We ran DFT-LDA on cubic CaO3Ti in No. 221 (at 3 GPa) (remark: without LO-TO splitting) and found that its top zone-centre optical mode is 645 cm^-1.
We ran SevenNet-0 (machine-learned potential) on hexagonal indium carbide InC in No. 186 (remark: without LO-TO splitting) and found that its top zone-centre optical mode is 459 cm^-1.
We ran DFT-LDA on CuPt-ordered GaAlAs2 in R3m (remark: without LO-TO splitting) and found that its top zone-centre optical mode is 366 cm^-1.
We ran DFT (PBEsol) on TiP-type HfP (remark: without LO-TO splitting) and found that its top zone-centre optical mode is 392 cm^-1.
When trigonal lanthanum scandium indium nitride La3Sc2InN6 in No. 156 is calculated with PET-OMat-S+D3(BJ) (machine-learned potential) (remark: without LO-TO splitting), the top zone-centre optical mode is 541 cm^-1.
We ran SevenNet-0 (machine-learned potential) on W3Mo2Si10 in C2/m (remark: without LO-TO splitting) and found that its top zone-centre optical mode is 351 cm^-1.
When rhombohedral AlCHfW in No. 160 is calculated with DFT (PBE) (remark: without LO-TO splitting), the top zone-centre optical mode is 663 cm^-1.
We ran PET-OMat-S (machine-learned potential) on orthorhombic zirconium chromium nitride Zr5CrN6 in No. 47 (remark: without LO-TO splitting) and found that its top zone-centre optical mode is 558 cm^-1.